DFT results

Task: estimate the N12 result for SrPbPBr (space group R3m).
Answer: bulk modulus 21 GPa

Task: estimate the DFT (LDA) result for Ga2Co (space group P4/mmm).
Answer: formation energy from the elements -0.36 eV atom⁻¹

Task: estimate the DFT (r2SCAN) result for double perovskite CoFeLa2O6 (space group R-3) (-1.5% uniaxial strain along [0001]).
Answer: average Poisson strain 0.412 %

Q: What does hybrid DFT (HSE06) give for Nb4Li4SO7 (space group Cm) (+2.25% biaxial strain in the (001) plane, other dimensions held)?
A: The computed minimum direct band gap is 2.166 eV.